Calculated properties

Q: What does r2SCAN give for (111) cleavage through a layer of substitutional Pt on Ir sites in Ir (space group Fm-3m, No. 225) (Γ_Pt = 3.91 nm⁻² (1 per 4 primitive 2D cells), cell charge q = 0, cleavage between atomic planes spaced by 2.22 Å, pre-cleavage state with Pt in the host)?
A: The partial charge on platinum from Bader analysis is -0.15 e, the closest Pt-Ir contact is 2.718 Å and the elongation along the sheet normal is 0.05 Å.